Computed values

monoclinic As2Se3 (space group P21/c), Sc on As's site, on the 4e site with 3 Se neighbours at a mean 2.42 Å, with the pure elements as reservoirs by r2SCAN+rVV10 with HSE06 band edges (remark: not checked against measurements) => formation energy with Fermi level in mid gap -3.30 eV, most stable charge with Fermi level in mid gap 0.00 e